{"compound": "Ca₂CoMnSi₂O₁₀", "space_group": "No. 2", "method": "DFT (r2SCAN)", "bulk elastic modulus [GPa]": 139}
{"compound": "RbCuZrS₃", "space_group": "No. 62", "method": "DFT (r2SCAN)", "bulk elastic modulus [GPa]": 41}
{"compound": "Ir₆BeGa₄Al", "space_group": "No. 99", "method": "DFT-LDA", "bulk elastic modulus [GPa]": 267}
{"compound": "Cs₂TiTe₃", "space_group": "No. 63", "method": "r2SCAN+rVV10", "bulk elastic modulus [GPa]": 18}